DFT results

r2SCAN-L run on CaIn₂GeO₆ (No. 146), R3 site ordering, fraction of unlike pairs = 60% (remark: doubtful: it includes the strain energy of another functional's geometry) finished: energy relative to the R-3 order with 40% unlike pairs = 33.88 meV/atom